Compound  Symmetry  System  Theory  Remark  Result
bare tetragonal SrTiO3(001), TiO2-ended  -  ordered monolayer of the amine C10H6F17N (R-NH2 → RNH2*, R = 1H,1H,2H,2H-perfluorodecyl)  rev-vdW-DF2  not checked against measurements; a small difference, which magnifies errors  differential reaction energy per molecule from 1.65 to 2.20 molecules/nm² (negative = favorable) -1.7 eV; differential reaction energy per molecule from 2.20 to 3.30 molecules/nm² (negative = favorable) -1.4 eV
bare diamond(100) with an (2×1) reconstruction of symmetric dimers  -  surface C atom (bonded to 3 C, and to O of the adsorbate; 0.1 Å above the adsorbate-free surface's top heavy atom) beside reacted EtOH (split into C2H5O (on C) and H (on C)), coverage 0.99 per nm²  r²SCAN ΔSCF on r²SCAN+rVV10 geometries  other products may be lower  BE(C 1s) relative to E_vac of the surface prior to adsorption (single-line experimental calibration) 291.94 eV; C 1s binding energy shift relative to the substrate peak 0.99 eV; C 1s XPS shift due to initial-state effects, measured from the substrate's own peak 0.87 eV; C 1s final-state shift vs. the substrate line 0.12 eV
loss of one H atom from adsorbed CH2NH2 to the surface, forming CHNH2* and H*, on Si-terminated Mo5Si3(110)  -  -  harmonic transition-state theory on optB88-vdW//rev-vdW-DF2  the same calculation in rev-vdW-DF2 missed its lab check on barriers  log10 of the rate constant of the forward reaction in s⁻¹ at 200 °C 3.5; log10 of the rate constant of the forward reaction in s⁻¹ at 300 °C 5.0; log10 of the rate constant of the forward reaction in s⁻¹ at 400 °C 6.1; log10(k_rev/s⁻¹) at 300 °C, per site at unit coverages 4.8
a-InZnO (In:Zn = 1:5)  -  Zn atom (bonded to 3 O and 1 H; to 4 O without the defect; 1.74 Å from the defect) at interstitial H (charge -1; as H on metal; nearest metals Zn at 1.7 Å, Zn at 1.7 Å, Zn at 1.7 Å, Zn at 3.3 Å and Zn at 3.4 Å)  LAK on r²SCAN geometries  such values missed their lab check; a learned potential made the glass; usually not the lowest form at this charge  ⁶⁷Zn C_Q -19.6 MHz
aqueous Ga(OH)2(H2O)-AsH2 + H3PO4 reaction (Ga–As cleavage, GaAs cluster model)  -  3 further explicit waters, etchant at 1 mol/L, a path on which the metal first binds the new group  ωB97M-V/SMD//B3LYP-D4  this method missed its lab check; includes the metal's uptake of water; the metal may hold too few waters  second-intermediate electronic energy (bond not yet cleaved, incoming non-water group coordinated to the metal, zero at infinitely separated reactants) -77.4 kJ/mol
reaction Co(iPr-amd)2* → Co(iPr-amd)* + iPr-amd* on Co/Si-terminated CoSi2(110)  -  iPr-amd: N,N'-diisopropylacetamidinate  harmonic transition-state theory on r²SCAN+rVV10//rev-vdW-DF2  the same calculation in rev-vdW-DF2 missed its lab check on barriers; the surface itself rearranges; may be bound too weakly, as this method favours another spin; DFT didn't follow the whole path; further bonds break past the saddle  log10 of the rate constant of the forward reaction in s⁻¹ at 200 °C 9.6; log10 of the rate constant of the forward reaction in s⁻¹ at 300 °C 10.2; log10 of the rate constant of the forward reaction in s⁻¹ at 400 °C 10.6; log10(k_rev/s⁻¹) at 300 °C, per site at unit coverages -19.7; log10 of the reactive uptake coefficient per gas-surface collision at T = 300 °C 0.0
monoclinic zirconium(IV) oxide  No. 14  substitutional Au on the Zr site (AuZr), net spin 0 μB at charge -1 and 1 μB at charge -2  HSE06 + one-dimensional multiphonon theory  the host also self-traps holes; other routes probably dominate; such values missed their lab check badly, and real capture can be far faster  σp(T = 300 K) for direct multiphonon capture of a hole at a defect of charge -2 3.8e-23 cm²; σp(T = 150 K) for direct multiphonon capture of a hole at a defect of charge -2 5.9e-24 cm²; σp(T = 450 K) for direct multiphonon capture of a hole at a defect of charge -2 4.2e-22 cm²; hole trapping coefficient at 300 K via direct multiphonon emission, trap charge state -2 prior to capture 2.5e-16 cm³/s; thermal activation energy of σp near 300 K, hole capture by the defect in charge state -2 0.13 eV
NH2 on hydroxylated α-Al2O3 (0001) with 5.1 on-top OH and 5.1 bridging OH groups per nm²  -  coverage 0.73 per nm², intact  r²SCAN+rVV10  at best metastable, as a reacted form is lower in r2SCAN+rVV10; a bond of the surface opens  d_min(N_ads-Al_surf) 2.03 Å; min. d(H···O), H-bond with the adsorbed molecule's N-H as the donor 2.06 Å; largest change in nitrogen-hydrogen bond length on adsorption 0.009 Å
hydroxylated monoclinic HfO2(-111) with terminal and bridging OH densities of 2.3 and 2.3 nm⁻² respectively  -  band of the Hf-O stretch of OH bonded to Hf (one mode per cell) at the reacting site after the step O-H* + O-Hf(OH)3* → (O)2Hf(OH)2* + H2O (earlier: HfCl4 binds at O-H and loses Cl as HCl, then H2O replaces the grafted group's Cl with OH, releasing HCl (three times)), 1.3 nm² cell  r²SCAN+rVV10  not checked against measurements; the product may have lower forms  integrated IR absorption intensity per cell, polarised along the surface normal 120 km/mol
atomic O adsorbed on Si-terminated MnP-type RhSi(011) (axes b < a < c) precovered with 15.2 Si per nm²  -  1.58 nm² cell  rev-vdW-DF2  -  total net Bader charge summed over the adsorbate atoms -1.61 e; change in surface work function after adsorption 0.06 eV; largest harmonic frequency of the adsorbed species 584 cm⁻¹
ordered Hf0.5Zr0.5O2  No. 7  substitutional F on the O site complexed with substitutional Y on the Zr site (FO–YZr), polar orthorhombic phase, Hf and Zr in alternate (001) planes, charge +1, spin 1/2, on the O site with 1 Hf and 2 Zr at a mean 2.11 Å, about C1 symmetry, nucleus: O with 2 Hf at 2.05 to 2.29 Å and 1 Zr at 2.17 Å, 2.39 Å from the atom with the most spin  PBEsol on HSE06 geometries  a lower, rearranged state exists  a_iso(¹⁷O) -20.0 MHz; anisotropic part b of the ¹⁷O hyperfine interaction (A∥ = a_iso + 2b) -41.2 MHz; ¹⁷O NQCC -3.92 MHz; Voronoi atomic spin population ρ 0.267 electrons
amorphous In-Ga-Zn oxide (In:Ga:Zn = 4:1:1)  -  In atom (bonded to 5 O at 2.09 to 2.32 Å), defect-free, quenched sample 5  LAK on r²SCAN geometries  such values missed their lab check, which had only other elements; a learned potential made the glass  C_Q (e²qQ/h) of ¹¹⁵In -213 MHz
CH2CH2I on Cl-precovered Ir(111) (7.8 Cl/nm²)  -  1.03 nm² cell  r²SCAN+rVV10//rev-vdW-DF2  the same calculation in rev-vdW-DF2 missed its lab check on clean surfaces; the search may have missed a lower arrangement of the layer  formation energy referenced to gas-phase CH4, HI and H2 2.10 eV; change in adsorbate binding energy from the clean surface (positive = weakened, negative = strengthened) 1.77 eV
silylated a-SiO2 (OSiMe3: 2.1 nm⁻², OH: 2.1 nm⁻²)  -  etch step (*O)3Si(OSi(CH3)3) + HCl(g) → (*O)3SiCl + Si(CH3)3(OH)(g) (HCl replacing OSi(CH3)3), at the Si that starts bonded to O at 1.59, O at 1.61, O at 1.65 and O at 1.65 Å, whose 1.59 Å bond breaks, 1.45 nm² cell  rev-vdW-DF2//r²SCAN+rVV10  r2SCAN+rVV10 missed its lab check on barriers; a higher saddle may lie on the way; one patch of a glass that a learned potential made; one site of one small amorphous model; the saddle covers only a later part of the step; the saddle covers only part of the step  backward barrier from the surface-bound products 0.75 eV
bare InP (110) substrate  -  N atom (bonded to H and 2 Si, and to In of the surface) of intact adsorbed SiMe3(NHSiMe3), coverage 0.68 per nm²  r²SCAN ΔSCF on r²SCAN+rVV10 geometries  its lab check passed, but had no case like this  BE(N 1s) relative to E_vac of the surface prior to adsorption (single-line experimental calibration) 403.51 eV
zinc-blende GaAs  F-43m  Ga on As's site next to O on As's site, charge +1, C1 symmetry, local vibrational mode: the 2nd highest of 2  HSE06 at r²SCAN's lattice  the ground state's spin is unsure; the cell may be too small  harmonic mode frequency ω (64-site supercell, Brillouin zone sampled at one point) 406 cm⁻¹